First-principles data

[rev-vdW-DF2] bilayer of boron phosphide on MoSSe (Se-Mo-S from the bottom) in AbA Ac stacking, sites lettered from the bottom, anions in capitals, strained to a common lattice (remark: not checked against measurements; sensitive to the choice of valence shells): E_rel vs. AbA Ba stacking = 26.83 meV per unit cell, vertical separation between the closest atomic planes of neighboring layers = 3.632 Å